{"compound": "(Al, H) co-doped rutile TiO₂ (2 Ti-site Al and 2 interstitial H in 8 f.u.)", "system": "most stable of the configurations tested, unstressed P1 structure, axes as in ideal rutile with a ≤ b", "method": "PBEsol", "remark": "the same calculation in r2SCAN+rVV10 missed its lab check; undoped rutile TiO2 comes out much too soft", "soft-mode frequency along the a axis [1/cm]": 152, "soft-mode frequency (E ∥ b) [1/cm]": 112, "soft phonon frequency for polarization along c [1/cm]": 128, "a-axis soft-mode contribution normalized to the a-axis ionic dielectric constant": 0.20, "ratio of the soft-mode dielectric strength to the ionic permittivity along b": 0.32, "c-axis soft-mode contribution normalized to the c-axis ionic dielectric constant": 0.43}
{"compound": "rutile cell of 8 TiO₂ formula units in which 1 Bi and 1 Ta occupy Ti sites", "system": "most stable of the configurations tested, unstressed, monoclinic Cm, axes as in ideal rutile with a ≤ b", "method": "r²SCAN+rVV10", "remark": "this method missed its lab check; the cell is polar, so this may be a frozen ferroelectric's response; undoped rutile TiO2 comes out much too soft", "soft-mode frequency along the a axis [1/cm]": 185, "soft-mode frequency (E ∥ b) [1/cm]": 185, "soft phonon frequency for polarization along c [1/cm]": 160, "a-axis soft-mode contribution normalized to the a-axis ionic dielectric constant": 0.35, "ratio of the soft-mode dielectric strength to the ionic permittivity along b": 0.35, "c-axis soft-mode contribution normalized to the c-axis ionic dielectric constant": 0.26}
{"compound": "perovskite SrTiO₃ with 6 Sr replaced by Ca in a supercell of 8 formula units", "system": "single quasirandom supercell, fully relaxed at zero pressure, P42mc phase, pseudocubic lattice parameters a ≤ b ≤ c", "method": "r²SCAN+rVV10", "remark": "this method missed its lab check; the perovskite cell's tilts and polarity may come from its cation order; the cell is polar, so this may be a frozen ferroelectric's response; omits the quantum motion that keeps real SrTiO3 non-polar", "soft-mode frequency along the a axis [1/cm]": 93, "soft-mode frequency (E ∥ b) [1/cm]": 93, "soft phonon frequency for polarization along c [1/cm]": 92, "a-axis soft-mode contribution normalized to the a-axis ionic dielectric constant": 0.64, "ratio of the soft-mode dielectric strength to the ionic permittivity along b": 0.64, "c-axis soft-mode contribution normalized to the c-axis ionic dielectric constant": 0.41}
{"compound": "anatase TiO₂ supercell of 16 formula units with 1 La and 1 Ta substituting for Ti", "system": "lowest in energy of the arrangements tried, cell shape and volume relaxed, space group C2, parent anatase cell axes with a ≤ b", "method": "r²SCAN+rVV10", "remark": "this method missed its lab check; the cell is polar, so this may be a frozen ferroelectric's response", "soft-mode frequency along the a axis [1/cm]": 249, "soft-mode frequency (E ∥ b) [1/cm]": 249, "soft phonon frequency for polarization along c [1/cm]": 324, "a-axis soft-mode contribution normalized to the a-axis ionic dielectric constant": 0.15, "ratio of the soft-mode dielectric strength to the ionic permittivity along b": 0.15, "c-axis soft-mode contribution normalized to the c-axis ionic dielectric constant": 0.19}
{"compound": "perovskite-type LaScO₃", "system": "epitaxial (001) film, -2% in-plane biaxial strain, P21/m symmetry, axes apc ≤ bpc", "method": "PBEsol", "remark": "the same calculation in r2SCAN+rVV10 missed its lab check; r2SCAN+rVV10 missed a lab check of how strain shifts anatase's soft mode", "soft-mode frequency along the a axis [1/cm]": 167, "soft-mode frequency (E ∥ b) [1/cm]": 141, "soft phonon frequency for polarization along c [1/cm]": 167, "a-axis soft-mode contribution normalized to the a-axis ionic dielectric constant": 0.18, "ratio of the soft-mode dielectric strength to the ionic permittivity along b": 0.52, "c-axis soft-mode contribution normalized to the c-axis ionic dielectric constant": 0.36}
{"compound": "perovskite SrHfO₃ with 2 La substituting for Sr and 1 Sr vacancy per 8 formula units", "system": "lowest in energy of the configurations tested, no applied stress, space group Pm, referred to pseudocubic axes a ≤ b ≤ c", "method": "LDA", "remark": "the same calculation in r2SCAN+rVV10 missed its lab check", "soft-mode frequency along the a axis [1/cm]": 91, "soft-mode frequency (E ∥ b) [1/cm]": 131, "soft phonon frequency for polarization along c [1/cm]": 223, "a-axis soft-mode contribution normalized to the a-axis ionic dielectric constant": 0.12, "ratio of the soft-mode dielectric strength to the ionic permittivity along b": 0.13, "c-axis soft-mode contribution normalized to the c-axis ionic dielectric constant": 0.11}
{"compound": "superlattice of alternating rutile TiO₂ and SiO₂ layers in the (110) orientation", "system": "2 and 2 cation planes in turn, stress-free, space group Pma2, the ideal rutile cell's axes a ≤ b", "method": "LDA", "remark": "the same calculation in r2SCAN+rVV10 missed its lab check; functionals disagree on whether it's polar; the cell is polar, so this may be a frozen ferroelectric's response; its symmetry isn't settled; undoped rutile TiO2 comes out much too soft", "soft-mode frequency along the a axis [1/cm]": 202, "soft-mode frequency (E ∥ b) [1/cm]": 202, "soft phonon frequency for polarization along c [1/cm]": 24, "a-axis soft-mode contribution normalized to the a-axis ionic dielectric constant": 0.12, "ratio of the soft-mode dielectric strength to the ionic permittivity along b": 0.12, "c-axis soft-mode contribution normalized to the c-axis ionic dielectric constant": 0.97}
{"compound": "rutile cell of 8 TiO₂ formula units in which 1 Ga and 1 P occupy Ti sites", "system": "most stable of the configurations tested, unstressed P1 structure, axes as in ideal rutile with a ≤ b", "method": "LDA", "remark": "the same calculation in r2SCAN+rVV10 missed its lab check; functionals give different space groups; the cell is polar, so this may be a frozen ferroelectric's response; undoped rutile TiO2 comes out much too soft", "soft-mode frequency along the a axis [1/cm]": 37, "soft-mode frequency (E ∥ b) [1/cm]": 37, "soft phonon frequency for polarization along c [1/cm]": 141, "a-axis soft-mode contribution normalized to the a-axis ionic dielectric constant": 0.15, "ratio of the soft-mode dielectric strength to the ionic permittivity along b": 0.16, "c-axis soft-mode contribution normalized to the c-axis ionic dielectric constant": 0.26}